First-principles data

Calculations on tetragonal CuNi<sub>3</sub>Ca<sub>2</sub>Ge<sub>4</sub> in P-4m2 with r2SCAN meta-GGA yield a shortest Ni–Ge bond length of 2.37 Å, a shortest Cu–Ge bond length of 2.41 Å and a shortest Ca–Ge bond length of 3.12 Å.

Calculations on monoclinic TiHfSc<sub>2</sub>As<sub>4</sub> in P2/m with r2SCAN meta-GGA yield a computed E<sub>g</sub> (with SOC) of 0.00 eV.

With r2SCAN meta-GGA, we obtain for D022 Al<sub>3</sub>Ti a free-carrier plasma energy without interband screening of 4.41 eV, a lowest unscreened intraband plasma energy over electric-field directions of 4.14 eV, a lowest bulk plasmon energy of 16.69 eV, a solar energy absorption of an opaque layer of 47 %, a fraction of daylight transmitted by a 10-nm-thick film of 15 % and an energy width ΔE of the hyperbolic window of 0.00 eV.

With r2SCAN meta-GGA, we obtain for monoclinic CaGe<sub>4</sub>O<sub>9</sub> in C2 an average Bader volume of Ca of 13.3 Å^3, an average Bader volume of Ge of 7.0 Å^3 and an average Bader volume of O of 14.2 Å^3.

Calculations on monoclinic Sn<sub>2</sub>In<sub>2</sub>Au<sub>5</sub> in C2/m with r2SCAN meta-GGA yield a single-crystal elastic constant C44 of 4.3 GPa, a single-crystal elastic constant C55 of 16.8 GPa, a single-crystal elastic constant C66 of 18.5 GPa, a single-crystal elastic constant C15 of -5.7 GPa, a single-crystal elastic constant C25 of 3.2 GPa and a single-crystal elastic constant C35 of 4.6 GPa.

Calculations on monoclinic Sb<sub>2</sub>Se in P2<sub>1</sub>/m with r2SCAN+rVV10 yield a solar energy absorption of an opaque layer of 48 %, a fraction of daylight transmitted by a 10-nm-thick film of 16 %, an energy width ΔE of the hyperbolic window of 0.00 eV and a ⟨ε<sub>2</sub>^inter⟩ (800–2500 nm) of 18.

Calculations on monoclinic Sn<sub>2</sub>ZnCdCs<sub>4</sub> in C2/m with r2SCAN meta-GGA yield an n-type DOS effective mass of 0.69 mₑ, an effective density of states in the conduction band at 300 K of 1.4e+19 cm^-3, an energy offset of the second conduction band from the first of 0.36 eV, a hole effective mass of 1.3 mₑ, a hole DOS mass m<sub>dh</sub> of 1.3 mₑ and a 300 K effective density of valence-band states N<sub>V</sub> of 3.8e+19 cm^-3.

With r2SCAN meta-GGA, we obtain for tetragonal PdNiBaAs<sub>2</sub> in I-4m2 a shortest Ni–As bond length of 2.44 Å, a shortest Pd–As bond length of 2.44 Å and a shortest Ba–As bond length of 3.50 Å.

With r2SCAN meta-GGA, we obtain for Mg2CuIn in P63/mmc a formation energy of -0.09 eV per atom.

Calculations on La2Cu4AuGe3 in P-4m2 with r2SCAN meta-GGA yield an energy width ΔE of the hyperbolic window of 0.00 eV and a ⟨ε<sub>2</sub>^inter⟩ (800–2500 nm) of 35.

Calculations on trigonal Ga<sub>2</sub>Pt<sub>2</sub>YBa in P-3m1 with r2SCAN meta-GGA yield an average Bader volume of Ba of 28.0 Å^3, an average Bader volume of Y of 14.3 Å^3, an average Bader volume of Pt of 29.6 Å^3 and an average Bader volume of Ga of 19.0 Å^3.

With r2SCAN meta-GGA, we obtain for tetragonal SnTi<sub>4</sub>Sb in I4mm a magnetization M of 0.00 μB per atom.